[r²SCAN+rVV10 on rev-vdW-DF2 geometries] bare monoclinic HfO2(001), ordered monolayer of the carboxylic acid C7HF5O2 (R-COOH → RCOO* + H*, R = pentafluorophenyl, H* on a surface anion), 2.53 molecules per nm², 2 per cell (remark: this kind of calculation missed its lab check; such changes were mostly too negative; the surface may rebuild to a lower form; includes a rearrangement of the surface): change in work function on coating (the step in the vacuum level, with no band bending) = -0.91 eV
[rev-vdW-DF2] clean Co(0001) single-crystal surface, ordered monolayer of the alcohol C18H38O (R-OH → RO* + ½ H2, R = octadecyl), 5.44 molecules per nm², 2 per cell (remark: this kind of calculation missed its lab check; such changes were mostly too negative): change in work function on coating = -2.05 eV
[r²SCAN+rVV10 on rev-vdW-DF2 geometries] bare β-Ga2O3(010), ordered monolayer of the carboxylic acid C9H18O2 (R-COOH → RCOO* + H*, R = octyl, H* on a surface anion), 2.91 molecules per nm², 2 per cell (remark: this kind of calculation missed its lab check; such changes were mostly too negative): change in work function on coating (the step in the vacuum level, with no band bending) = -1.55 eV
[rev-vdW-DF2] bare anatase TiO2(101), ordered monolayer of the alcohol C10H5F17O (R-OH → RO* + H*, R = 1H,1H,2H,2H-perfluorodecyl, H* on a surface anion), 3.45 molecules per nm², 2 per cell (remark: this kind of calculation missed its lab check; such changes were mostly too negative; protons moved, so the layer isn't quite the equation's product): change in work function on coating (the step in the vacuum level, with no band bending) = -0.83 eV
[rev-vdW-DF2] adsorbate-free GaN(10-10), ordered monolayer of the carboxylic acid C13H26O2 (R-COOH → RCOO* + H*, R = dodecyl, H* on a surface anion), 3.04 molecules per nm², 1 per cell (remark: this kind of calculation missed its lab check; such changes were mostly too negative): change in work function on coating (the step in the vacuum level, with no band bending) = -1.27 eV
[rev-vdW-DF2] clean rutile GeO2(110), ordered monolayer of the amine C4H11N (R-NH2 → RNH2*, R = butyl), 4.2 molecules per nm², 3 per cell (remark: this kind of calculation missed its lab check; sensitive to the slab's thickness; such changes were mostly too negative; not every molecule is bonded to the surface): change in work function on coating (the step in the vacuum level, with no band bending) = -2.89 eV
[BEEF-vdW on rev-vdW-DF2 geometries] clean Pd(111) single-crystal surface, ordered monolayer of the amine C10H6F17N (R-NH2 → RNH2*, R = 1H,1H,2H,2H-perfluorodecyl), 3.81 molecules per nm², 1 per cell (remark: this kind of calculation missed its lab check; r2SCAN+rVV10's magnetism here may be an artefact; such changes were mostly too negative): change in work function on coating = -1.53 eV
[optB88-vdW on rev-vdW-DF2 geometries] adsorbate-free RuAl(110), ordered monolayer of the alcohol C10H5F17O (R-OH → RO* + ½ H2, R = 1H,1H,2H,2H-perfluorodecyl), 2.28 molecules per nm², 2 per cell (remark: this kind of calculation missed its lab check; r2SCAN+rVV10's magnetism here may be an artefact; such changes were mostly too negative; noisy by about 0.05 eV): change in work function on coating = -0.79 eV
[r²SCAN+rVV10 on rev-vdW-DF2 geometries] clean rutile SnO2(110), ordered monolayer of the thiol C6H6S (R-SH → RS* + H*, R = phenyl, H* on a surface anion), 4.66 molecules per nm², 2 per cell (remark: this kind of calculation missed its lab check; sensitive to the slab's thickness; such changes were mostly too negative; may be far off, as the layer closes the slab's gap): change in work function on coating (the step in the vacuum level, with no band bending) = -2.16 eV
[rev-vdW-DF2] clean Pt(111) single-crystal surface, ordered monolayer of the amine C18H39N (R-NH2 → RNH2*, R = octadecyl), 5 molecules per nm², 1 per cell (remark: this kind of calculation missed its lab check; such changes were mostly too negative): change in work function on coating = -3.70 eV
[BEEF-vdW on rev-vdW-DF2 geometries] clean wz-ZnO(10-10) surface, ordered monolayer of the amine C8H19N (R-NH2 → RNH2*, R = octyl), 3.98 molecules per nm², 2 per cell (remark: this kind of calculation missed its lab check; such changes were mostly too negative): change in work function on coating (the step in the vacuum level, with no band bending) = -2.44 eV
[r²SCAN+rVV10 on rev-vdW-DF2 geometries] clean Al(111) single-crystal surface, ordered monolayer of the phosphonic acid C10H6F17O3P (R-PO(OH)2 → RPO3* + H2, R = 1H,1H,2H,2H-perfluorodecyl), 2.42 molecules per nm², 1 per cell (remark: this kind of calculation missed its lab check; such changes were mostly too negative; a thicker slab binds a little more weakly): change in work function on coating = 0.44 eV
[r²SCAN+rVV10 on rev-vdW-DF2 geometries] bare Cu(100), ordered monolayer of the carboxylic acid C7HF5O2 (R-COOH → RCOO* + ½ H2, R = pentafluorophenyl), 3.94 molecules per nm², 2 per cell (remark: this kind of calculation missed its lab check; such changes were mostly too negative): change in work function on coating = 0.51 eV
[r²SCAN+rVV10 on rev-vdW-DF2 geometries] clean Rh(111) single-crystal surface, ordered monolayer of the alkyne C20H38 (R-C≡CH → RCC* + ½ H2, R = octadecyl), 5.36 molecules per nm², 1 per cell (remark: this kind of calculation missed its lab check; such changes were mostly too negative): change in work function on coating = -1.50 eV
[rev-vdW-DF2] bare Mo(110), ordered monolayer of C6H6O (R-OH → RO* + ½ H2, R = phenyl), 4.09 molecules per nm², 2 per cell (remark: this kind of calculation missed its lab check; such changes were mostly too negative; a ring has leant over, and binds through its carbons): change in work function on coating = -1.15 eV
[optB88-vdW on rev-vdW-DF2 geometries] clean β-Mo2N (001) surface, ordered monolayer of the thiol C8H18S (R-SH → RS* + ½ H2, R = octyl), 3.69 molecules per nm², 2 per cell (remark: this kind of calculation missed its lab check; r2SCAN+rVV10's magnetism here may be an artefact; such changes were mostly too negative; noisy by about 0.05 eV): change in work function on coating = -0.95 eV